Calculated properties

## borophosphosilicate glass with three B and two P to 14 Si (modelled as Si28B6P4O75), reaction Si-O + HF → Si-F + H-O of one molecule with one Si-O bond, at one 1.6 Å bond picked for a low transition state, with the attacked Si bonded to 4 O, and the leaving O to 2 Si at an angle of 138° to the bond, at the transition state
r²SCAN+rVV10 results
remark: the glass is a bond-switching model; the highest of 2 saddles
imaginary frequency ωi of the unstable mode in an otherwise rigid glass: 859 cm^-1
Si–O distance (attacked atom to leaving atom): 1.70 angstrom
Si(attacked)–F(molecule) distance: 1.93 angstrom
F–H distance (F from the molecule, H the transferred atom): 1.21 angstrom
distance between the leaving O and the transferred H: 1.22 angstrom

## amorphous SiCN:H with a hydrogen content of 39 at.% (simulation cell Si36N22C28H54), reaction Si-C + H2S → Si-SH + H-C of one molecule with one Si-C bond, saddle-point configuration for scission of one 1.9 Å bond selected as typical, 1 N and 3 C on the attacked Si, 1 H and 3 Si on the outgoing C, whose other bonds start at 104°, 110° and 121° to it
r²SCAN+rVV10 results
remark: the glass is a bond-switching model
imaginary frequency ωi of the unstable mode in an otherwise rigid glass: 363 cm^-1
Si–C distance (attacked atom to leaving atom): 2.30 angstrom
Si(attacked)–S(molecule) distance: 2.40 angstrom
S–H distance (S from the molecule, H the transferred atom): 1.90 angstrom
distance between the leaving C and the transferred H: 1.21 angstrom

## amorphous organosilicate dielectric (SiCOH) averaging 0.33 methyl groups per silicon atom (simulated as Si30C10O55H30), reaction Si-O + H2 → Si-H + H-O of one molecule with one Si-O bond, transition state for attack on a representative 1.6 Å Si–O bond, attacked Si coordinated by 4 O, leaving O by 2 Si at 164° to that bond
r²SCAN+rVV10 results
remark: the glass is a bond-switching model
imaginary frequency ωi of the unstable mode in an otherwise rigid glass: 507 cm^-1
Si–O distance (attacked atom to leaving atom): 1.82 angstrom
d(Si–H) between the attacked atom and the attacking atom from the molecule: 1.62 angstrom
H(attacking)–H(transferred) distance: 1.24 angstrom
distance between the leaving O and the transferred H: 1.07 angstrom

## OSG (SiCOH) with two methyl groups per three Si atoms (modeled as Si27C18O45H54), reaction Si-CH3 + HCl → Si-Cl + CH4 of one molecule with one Si-CH3 bond, saddle-point configuration for scission of one 1.85 Å bond selected as typical, 3 O and 1 C on the attacked Si, 3 H and 1 Si on the outgoing C, whose other bonds start at 108°, 112° and 113° to it
r²SCAN+rVV10 results
remark: the glass is a bond-switching model
imaginary frequency ωi of the unstable mode in an otherwise rigid glass: 264 cm^-1
Si–C distance (attacked atom to leaving atom): 2.13 angstrom
Si(attacked)–Cl(molecule) distance: 3.25 angstrom
Cl–H distance (Cl from the molecule, H the transferred atom): 2.47 angstrom
distance between the leaving C and the transferred H: 1.13 angstrom

## densified a-SiO2, reaction Si-O + HF → Si-F + H-O of one molecule with one Si-O bond, transition state for attack on a representative 1.63 Å Si–O bond, attacked Si coordinated by 4 O, leaving O by 2 Si at 131° to that bond
r²SCAN+rVV10 results
remark: the glass is a bond-switching model; the highest of 2 saddles
imaginary frequency ωi of the unstable mode in an otherwise rigid glass: 476 cm^-1
Si–O distance (attacked atom to leaving atom): 1.75 angstrom
Si(attacked)–F(molecule) distance: 1.96 angstrom
F–H distance (F from the molecule, H the transferred atom): 1.23 angstrom
distance between the leaving O and the transferred H: 1.14 angstrom